First-principles data

When the reaction Mo(MeCp)(CO)2(NO) → Mo(MeCp)(CO)(NO)* + CO* (Mo(MeCp)(CO)2(NO) = dicarbonyl(methylcyclopentadienyl)(nitrosyl)molybdenum) at a full inhibitor layer of butanethiol (bound by BuSH → C4H9S* + ½ H2; 6.1 per nm²) on clean W(110) (in-plane cell area 1.48 nm², pressure of the gas 10 Pa) is calculated with transition-state theory on rev-vdW-DF2//r2SCAN+rVV10 (remark: not checked against measurements; from a constrained structure, not a true saddle; the inhibitors move aside, over an unknown barrier; the top may be a constrained point on the way into the layer; with estimated vibrations), the log10(k/s⁻¹) from the adsorbed state at 250 °C is -43.0.
We ran transition-state theory on r2SCAN+rVV10 on the reaction RuO4 → RuO3* + O* at a full inhibitor layer of 1-hexyne (bound by BuCCH → C6H9* + ½ H2; 6.3 per nm²) on clean Ru(0001) (in-plane cell area 1.57 nm², pressure of the gas 10 Pa) (remark: not checked against measurements; a higher saddle may lie on the way; from a constrained structure, not a true saddle; the adsorbed precursor is ionized, so this holds only at about one per cell; the top may be a constrained point on the way into the layer; the top of the way in, as none of the reaction's own was located; with estimated vibrations) and found that its log₁₀ of the Arrhenius prefactor for the surface reaction starting from the adsorbed state, in s⁻¹, at 250 °C is 12.1 and its log10(k/s⁻¹) from the adsorbed state at 250 °C is -14.6.
We ran transition-state theory on rev-vdW-DF2//r2SCAN+rVV10 on the reaction [C6H6O3P]* + HfCl4 → Cl* + [C6H6O3P]HfCl3* at a full inhibitor layer of phenylphosphonic acid (bound by PhPO3H2 + OH* → PC6H5O3* + H* + H2O; 3.3 per nm²) on non-crystalline HfO$_{2}$ with 6.7 surface OH groups per square nanometer (in-plane cell area 1.19 nm², pressure of the gas 10 Pa) (remark: not checked against measurements; from a constrained structure, not a true saddle; one patch of a glass that a learned potential made; the top may be a constrained point on the way into the layer; the top of the way in, as none of the reaction's own was located; with estimated vibrations) and found that its Arrhenius parameter E$_{a}$ for the rate constant from the adsorbed state at 250 °C is 0.58 eV, its log10(k/s⁻¹) from the adsorbed state at 250 °C is 7.8 and its log10(forward TOF / s⁻¹) at 250 °C, without the back reaction is 1.3.
When the reaction [C5H4N]* + Ru(chd)(CO)3 → [C5H4N]Ru(chd)(CO)2* + CO (Ru(chd)(CO)3 = tricarbonyl(1,3-cyclohexadiene)ruthenium) at a full inhibitor layer of pyridine (bound by pyridine → C5H4N* + ½ H2; 4.7 per nm²) on bare Cu(111) (1.48 nm² cell, gas at 10 Pa) is calculated with transition-state theory on r2SCAN+rVV10 (remark: not checked against measurements; a surface atom is drawn up, over an unknown barrier; from a constrained structure, not a true saddle; with estimated vibrations), the Arrhenius parameter E$_{a}$ for the rate constant from the adsorbed state at 250 °C is 3.55 eV, the log₁₀ of the Arrhenius prefactor for the surface reaction starting from the adsorbed state, in s⁻¹, at 250 °C is 14.1, the log10(k/s⁻¹) from the adsorbed state at 250 °C is -20.1 and the log10 of the reactive sticking coefficient at 250 °C is -35.0.
We ran transition-state theory on optB88-vdW//r2SCAN+rVV10 on MoCl5 adsorbed on a full inhibitor layer of 2,2,6,6-tetramethyl-3,5-heptanedione (enol) (bound by Hthd → C11H19O2* + ½ H2; 1.7 per nm²), less one molecule per cell, on TiN(100) (clean surface) (in-plane cell area 1.78 nm², pressure of the gas 10 Pa) (remark: not checked against measurements; its electronic state is in doubt; with estimated vibrations) and found that its log10 of the equilibrium fractional coverage by the intact molecule at 400 °C, ignoring reactions is 0.0.
When the reaction WCl4* + H2 → WHCl3* + HCl on product surface of O-H* + WCl$_{5}$ → O-WCl$_{4}$* + HCl on methylated amorphous SiO$_{2}$ (a model for SiOCH with 2.8 Si-CH$_{3}$ and 1.4 OH per square nanometer) (in-plane cell area 1.45 nm², pressure of the gas 10 Pa) is calculated with transition-state theory on r2SCAN+rVV10 (remark: not checked against measurements; one patch of a glass that a learned potential made; the reference surface relaxed to a lower form; the slab may have a lower form), the log₁₀ of the net reaction rate per surface site (s⁻¹) at 150 °C, side reactions ignored is -8.8, the log₁₀ of the net reaction rate per surface site (s⁻¹) at 250 °C, side reactions ignored is -6.6, the log₁₀ of the net reaction rate per surface site (s⁻¹) at 350 °C, side reactions ignored is -5.2 and the log₁₀ of the net reaction rate per surface site (s⁻¹) at 450 °C, side reactions ignored is -4.1.
We ran transition-state theory on optB88-vdW//r2SCAN+rVV10 on the reaction N-[C6H12BO2]* + HfCl4 → N-HfCl3* + [C6H12BO2]Cl at a full inhibitor layer of pinacolborane (bound by HBpin + H* → BC6H12O2* + H2; 1.7 per nm²), less one molecule per cell, on amorphous Si$_{3}$N$_{4}$ with 4.3×10¹⁴ cm⁻² NH$_{2}$ and 4.3×10¹⁴ cm⁻² NH (in-plane cell area 1.16 nm², pressure of the gas 10 Pa) (remark: not checked against measurements; its edge-sharing tetrahedra may be unusually reactive; one patch of a glass that a learned potential made; the slab has a lower form; with estimated vibrations) and found that its log₁₀ of the net reaction rate per surface site (s⁻¹) at 150 °C, side reactions ignored is -15.2, its log₁₀ of the net reaction rate per surface site (s⁻¹) at 250 °C, side reactions ignored is -9.8 and its log₁₀ of the net reaction rate per surface site (s⁻¹) at 350 °C, side reactions ignored is -6.1.